DFT results

clean rutile SnO2 (110) surface, ordered monolayer of the amine C18H39N (R-NH2 → RNH2*, R = octadecyl), 4.66 molecules per nm², 2 per cell; rev-vdW-DF2 (remark: this kind of calculation missed its lab check; sensitive to the slab's thickness; such tilts were far too large; not every molecule is bonded to the surface); mean θ_tilt (tail axis to surface normal) 39.5 deg
bare CoSi2(111), ending in a Si-Co-Si trilayer, ordered monolayer of the thiol C8H18S (R-SH → RS* + ½ H2, R = octyl), 3.28 molecules per nm², 2 per cell; rev-vdW-DF2 (remark: this kind of calculation missed its lab check; such tilts were far too large); mean θ_tilt (tail axis to surface normal) 55.5 deg
unpassivated (001) face of β-Mo2N, ordered monolayer of the amine C6H7N (R-NH2 → RNH2*, R = phenyl), 3.69 molecules per nm², 2 per cell; rev-vdW-DF2 (remark: this kind of calculation missed its lab check; r2SCAN+rVV10's magnetism here may be an artefact; such tilts were far too large; a ring has leant over, and binds through its carbons); mean θ_tilt (tail axis to surface normal) 54.5 deg
bare ZnO(10-10) in the wurtzite structure, ordered monolayer of the carboxylic acid C12H24O3 (R-COOH → RCOO* + H*, R = 11-hydroxyundecyl, H* on a surface anion), 3.98 molecules per nm², 2 per cell; rev-vdW-DF2 (remark: this kind of calculation missed its lab check; such tilts were far too large); mean θ_tilt (tail axis to surface normal) 48 deg